crystal	symmetry	case	theory	remark	volume [Å³ per atom]
monoclinic Ag5In3 intermetallic	C2/m	-	DFT (PBEsol)	doubtful: the cells may differ in a second way, such as a distortion that only some of them made, so their differences needn't come from the stated change	18.8
Fe5Si	P-3m1	-0.5% biaxial strain in the (0001) plane	r²SCAN+rVV10	doubtful	11.3
orthorhombic hafnium zirconium oxide (Hf3ZrO8)	Pmmm	-	r2SCAN meta-GGA	-	10.7
rhombohedral Fe4CoSn2 intermetallic	R-3m	at 12 gigapascals	DFT (PBEsol)	-	12.5
trigonal Ga7InTe2Se6	P3m1	(0001)-plane biaxial strain: +0.8%	rev-vdW-DF2	-	27.3
cubic Ti6InSn intermetallic	Pm-3	-	DFT (PBEsol)	-	17.4
monoclinic GaTlZnSe2Te2	C2	-	PET-OMat-S (machine-learned potential)	-	31.0
MgPbMn2Te4	R3m	-	DFT (PBEsol)	not the ground state	34.4